Calculated properties

Formula; Symmetry; System; Theory; Result
SnGe5N8; R-3m; -; DFT (PBEsol); mean electron mass 0.18 m_e
Cd3F2Br2Cl2; Fmmm; +2% uniaxial strain along [010]; revPBE+D3; "energy relative to the unstrained cell 1.151 meV/atom; uniaxial stress, positive in tension 0.614 GPa"